* B2 LiMg (Pm-3m): r2SCAN volume 20 Å3/atom
* scandium palladium germanide (Sc3Pd4Ge4) (Immm, no. 71): r²SCAN+rVV10 volume 17 Å3/atom